| crystal | case | theory | remark | average H–Al ICOHP of added H bonded to 2 Al [eV] | mean ICOBI per H–Al bond, added H with 2 Al neighbours |
|---|---|---|---|---|---|
| Al(100) surface carrying 9.4 adsorbed hydrogen atoms per nm², with no termination before adsorption | 1.27 nm² cell | r2SCAN+rVV10 | from a provisional projection | -3.19 | 0.40 |